Formula  Space group  System  Functional  Net magnetic moment [μB per atom]
monoclinic CrCuTe4  No. 10  +3% biaxial strain in the (100) plane, other dimensions held  r²SCAN+rVV10  0.5
cubic ErCu4Zn  No. 216  on the lattice of ScCu4Zn  LDA+U  0.5
AlB2-type chromium diboride  No. 191  -  r²SCAN+SOC  0.7
tetragonal Fe2RuZn3  No. 123  -  AM05  0.9